1. PbRuO4 [#65], at 8 GPa: MACE-MPA-0 (machine-learned potential) volume 12.3 Å³/atom
2. ZrTe2, nanosheet, +3% biaxial strain in its plane: PBE lowest optical-branch frequency at the BZ center (negative for an imaginary mode) 96.28 1/cm